[r2SCAN] Fe3Co4Al (space group P4/mmm), Cd substituting for Al, 1 in 4: near-Fermi-level density of states (DOS, window half-width ≈ 0.4 eV) = 0.280 states/eV per atom, M_tot per cell = 58.97 μ_B, largest on-site spin moment = 3.054 μ_B